[PBE0-D3(BJ)//ωB97X-D3(BJ)] the gas-phase insertion MoCl4 + SiHCl → Mo(SiHCl2)Cl3 (remark: the same calculation in ωB97M-V missed its lab check on transition metals' reaction enthalpies): H(products) − H(reactants) at 298 K = -220.9 kJ/mol
[binary-encounter-Bethe (BEB) theory on Hartree-Fock orbitals with an ωB97M-V threshold] gaseous Si(allyl)Me3, name: (allyl)trimethylsilane (remark: this method missed its lab check): maximum total electron ionization cross section σ_max = 19.3 Å²
[r2SCAN with half a core hole] a-InGaZnO4 (low density, 4.75 g/cc), O atom (neighbours Ga at 1.94 Å (which has 4 O), Zn at 2.00 Å (4 O), In at 2.17 Å (5 O), In at 2.25 Å (5 O); 1.8 Å from the defect) at an O vacancy (charge +2; the missing O was bonded to 2 In and 1 Ga; nearest metals Ga at 1.7 Å, In at 2.5 Å, In at 2.7 Å, Zn at 3.1 Å and In at 3.4 Å) (remark: such values missed their lab check; a learned potential made the glass): change in oxygen K-edge X-ray absorption onset energy from that of the same atom without the defect = 0.51 eV, O K-edge absorption centroid shift relative to the same atom without the defect = 0.32 eV
[hybrid DFT (HSE06)] a Ga vacancy near the interface of Al2O3 on Ga-terminated GaAs(001), 0.1 Å into the GaAs from interface 1, the upper cation-terminated (001) face of GaAs against Al2O3, at a site bonded to 2 As + 3 O (remark: one site in one model; includes a wider rearrangement of the stack; the defect moves or rebonds away from this site; not converged with the cell's size; this method missed its lab check): effective correlation energy U for defect charge q = 0 = -0.46 eV
[BEEF-vdW on rescaled rev-vdW-DF2 geometries] F diffusion in tetragonal MoSi2 from the subsurface toward the Si-terminated (112) facet, 8 F adatoms per cell (9.7 per nm²), the least tightly bound one going from its lowest-energy absorbed state 2.15–4.3 Å deep to the lowest-energy one up to 2.15 Å deep, the rest staying on the surface (remark: not checked against measurements; a whole plane shifted sideways, so it may depend on the slab's size; a lower route may have been missed): overall ΔE‡ (no ZPE correction) = 0.54 eV
[hybrid DFT (HSE06)] HZO (HfZrO4) (Pc), defect pair of an Al atom occupying a Zr lattice site and a F atom occupying an O lattice site, polar orthorhombic phase, Hf and Zr in alternate (001) planes, charge -1, spin 1/2, on the O site with 1 Hf and 2 Zr at a mean 2.11 Å, about C1 symmetry, nucleus: Hf with 7 O at 2.05 to 2.25 Å, 3.44 Å from the atom with the most spin (remark: hardly checked against measurements for such a metal; the isotropic part lacks core polarization): ¹⁷⁷Hf A-tensor eigenvalue of smallest magnitude = 29.1 MHz, ¹⁷⁷Hf HFC principal value Aii (second largest in magnitude) = 31.1 MHz, hafnium-177 hyperfine interaction tensor eigenvalue farthest from zero = 31.5 MHz
[rev-vdW-DF2] Al(CH3)2/IrAl(110) adsorption system (Al/Ir-terminated, 2.9 PF3/nm² preadsorbed), cell cross-section 1.02 nm^2 (remark: a bond is so stretched that an adsorbate may be little more than its pieces): net charge of the adsorbed species by Bader analysis = 1.09 e, work-function difference between the surface with and without the adsorbate = -0.43 eV, harmonic ν_max of the adsorbate = 3034 cm⁻¹
[optB88-vdW//rev-vdW-DF2] the reaction Co(acac)3* → Co(CH3C(O)CHC(CH2)O)(acac)2* + H* on Si-terminated CoSi2(111) precovered with 4.0 CH3 per nm², 1.49 nm² cell, acac: acetylacetonate (remark: the same calculation in rev-vdW-DF2 missed its lab check on clean surfaces' barriers): energy barrier for the surface reaction from the adsorbed initial state = 1.44 eV, energy of the activated complex relative to the reactant in the gas phase = 0.38 eV
[hybrid DFT (HSE06)] c-silicon, defect pair of substitutional Se and substitutional Zn, ground-state configuration in each charge state: hydrostatic strain-induced shift in formation energy for charge state q = 0 at ΔV/V = -1.5% = 58 meV, hydrostatic strain-induced shift in formation energy for charge state q = 0 at ΔV/V = +1.5% = -61 meV, formation energy shift for q = 0 under -2% in-plane biaxial strain on (001), energetically preferred orientation = 82 meV, formation energy shift for q = 0 under +2% in-plane biaxial strain on (001), energetically preferred orientation = -118 meV, strain-induced shift in formation energy for the lowest-energy defect orientation, uniaxial stress along [110], -1% strain, q = 0 = 18 meV, strain-induced shift in formation energy for the lowest-energy defect orientation, uniaxial stress along [110], +1% strain, q = 0 = -28 meV
[ωB97M-V/C-PCM//B3LYP-D4] Si-Ge bond breaking by HF2⁻(aq) in SiGe modeled as a Si(GeH3)(OH)2-GeH3 cluster, explicit solvation by 6 further H2O, 1 mol dm⁻³ etchant, by an associative mechanism (remark: this method missed its lab check; the change with temperature is unreliable; ωB97M-V's barriers for Ge and SiGe are far above those from measured etch rates): decadic logarithm of the Eyring–Polanyi rate per bond in s⁻¹ at 80 °C with etchant at 1 mol dm⁻³ = 4.5
[r2SCAN ΔSCF on r2SCAN+rVV10 geometries] bare (101) surface of anatase TiO2, surface Ti atom (bonded to 5 O, and to O of the adsorbate; 0.8 Å below the adsorbate-free surface's top heavy atom) beside intact adsorbed CoCp(CO)2, surface concentration Γ = 0.86 nm⁻² (remark: its lab check passed, but had no case like this; less sure for a transition metal in a compound): initial-state term of ΔEB(Ti 2p3/2) relative to the substrate line = -0.27 eV
[r2SCAN molecular dynamics] bare α-Al2O3 (1-102) slab, recoil ejection of O from the surface, one trajectory with 13.66 eV imparted along the outward normal to O lying 0.92 Å below the uppermost atom and held to the surface by 4 O-Al bonds, 1.22 nm² surface cell at 0 K: m(O) within the atomic spheres at t = 4.26 fs = 0.00 μB, m(O) within the atomic spheres at t = 8.84 fs = 0.00 μB, m(O) within the atomic spheres at t = 13.08 fs = 0.00 μB, m(O) within the atomic spheres at t = 18.97 fs = 0.44 μB, m(O) within the atomic spheres at t = 26 fs = 0.96 μB, m(O) within the atomic spheres at t = 32.81 fs = 1.01 μB
[hybrid DFT (HSE06)] bixbyite In2O3 (Ia-3), As on O's site, with the pure elements as reservoirs (remark: not checked against measurements): defect formation energy at mid-gap = 2.74 eV, defect charge state q (EF at midgap) = 5 e, defect formation energy ΔHD,q (q = +5, EF = EV) = -3.77 eV, defect formation energy ΔHD,q (q = +3, EF = EV) = -0.60 eV, defect formation energy ΔHD,q (q = +1, EF = EV) = 3.38 eV
[DFT (r2SCAN)] NbAl3 (I4/mmm), dissolved La, rich limits set by the pure elements or spontaneous vacancies, ignoring other compounds (remark: this method missed its lab check): equilibrium activation energy Q for diffusion via Al vacancies in the Nb-rich limit, measured from its lowest-energy site = 3.05 eV, equilibrium activation energy Q for diffusion via Al vacancies in the Al-rich limit, measured from its lowest-energy site = 5.80 eV
[DFT (r2SCAN)] an extra Cl atom in amorphous Ti35Al15N50, mean over cells, without zero-point energy (remark: not checked against measurements; the glass itself settled at a saddle, which makes this unsure; a cell of the glass isn't fully settled; the settled glass's own saddles weren't calculated, which makes the barrier unsure; one hop may have a higher saddle; an unconverged hop may be higher; leaves out a cell with no converged saddle; for H in metallic glasses such barriers are mostly above the measured ones; a learned potential made the glass): activation energy for permeation per atom relative to Cl2 gas = 1.89 eV
[HISS] diamond-cubic germanium, defect pair of substitutional Al and substitutional Ga, spin-polarized, total moment 1 μB at charge state -1 and 0 μB at charge state -2 (remark: the pair isn't bound at some charges): offset ΔQ of the potential energy curve minima for charge states -1 and -2 = 2.10 amu^½ Å, peak atomic displacement for the -1/-2 charge-state pair = 0.14 Å
[DFT (r2SCAN)] missing O atom near the interface of an Al2SiO5 film on GaN(0001), 5.0 Å into a-Al2SiO5, interface 1 = Ga-face (0001) GaN in contact with Al2SiO5, site bonded to 2 Al + 1 Si (remark: one site in one model; one charge is only metastable; not converged with the cell's size; a lower structure may be missing; the same calculation in HSE06 missed its lab check): Et − Ev (+2/+1), GaN = 2.69 eV
[rev-vdW-DF2] CHCCCHCHO* → CHCCCHCO* + H* on Rh(100) (remark: this method missed its lab check): energy barrier for the surface reaction from the adsorbed initial state = 0.38 eV
[HSE06 ΔSCF on r2SCAN+rVV10 geometries] bare AlN(10-10) surface, surface Al atom (bonded to H and 3 N; 0.1 Å above the adsorbate-free surface's top heavy atom; one of 2 alike) beside reacted trisilylamine (split into H7NSi3 (on N) and 2 × H (on Al)), surface concentration Γ = 1.08 nm⁻² (remark: its lab check passed, but had no case like this; its calibration, in a metal, may not carry over; other products may be lower): Al 2p3/2 binding energy (referenced to the vacuum level of the adsorbate-free surface, calibrated to one measured line) = 77.79 eV
[DFT (r2SCAN)] polar orthorhombic hafnium oxide (Pca21), defect pair of a C atom occupying an O lattice site and a N atom occupying an O lattice site, charge +1, at a 4-fold site of O, C1 symmetry, atom: the defect's N, with 1 C and 4 Hf as neighbours: Einstein frequency along the stiffest axis (all other atoms fixed) = 944 cm⁻¹, Einstein wavenumber along the intermediate principal axis (all other atoms fixed) = 611 cm⁻¹, single-atom vibrational frequency in the softest direction with all other atoms frozen = 360 cm⁻¹
[r2SCAN+rVV10] polar orthorhombic (Pca21) Hf0.75Zr0.25O2 with Ca on 6.25% of the cation sites and compensating vacancies on 3.12% of the O sites, σ = 0, one Hf23Zr7Ca2O62 SQS supercell, coherent polarization reversal with polar/spacer layer exchange (remark: not checked against measurements): polarization switching barrier = 64.1 meV per formula unit, energy difference between the reversed and initial states at fixed dopant positions = 45.3 meV per formula unit, spontaneous polarization Ps (half the switched charge along c) = 46.6 μC/cm2
[DFT (r2SCAN)] Al_Ga with added F near the a-HfO2/a-InGaZnO4 interface, at a depth of 2.9 Å in amorphous InGaZnO4 from interface 1 (remark: one site in one model; a metastable level in HSE06; involves a charge at which the stack's own anions bond to each other; the same calculation in HSE06 missed its lab check): +1/0 trap level above the valence band edge of amorphous InGaZnO4 = 0.40 eV
[HSE06+D3(BJ)//r2SCAN+rVV10] individual H atom on an uncovered InAs(110) substrate (remark: not checked against measurements): ΔE_ads from the free atom (negative = exothermic) = -1.715 eV
[HSE06 on r2SCAN geometries] a-InGaZnO (In:Ga:Zn = 1:4:1), Ga atom (bonded to 5 O; 2.72 Å from the defect) at interstitial H (charge +1; as a hydroxyl; nearest metals Ga at 2.2 Å, Zn at 2.4 Å, Ga at 2.7 Å, In at 2.8 Å and In at 2.9 Å) (remark: such values missed their lab check; a learned potential made the glass): ⁷¹Ga C_Q = 16.5 MHz